Simulation summary

PBE gives Co1 Fe1 Ir6 (P4/mmm) (remark: not the ground state; doubtful) an electronic density of states near the Fermi level (within about 0.2 eV) of 1.203 states/eV per atom, a spin polarization near the Fermi level of 5.87 % and a largest atomic spin magnetic moment of 2.461 μB. PBEsol gives FeCoTe2 (Imm2) (+2.4% biaxial strain in the (001) plane) a mean atomic volume of 17.6 Å^3/atom.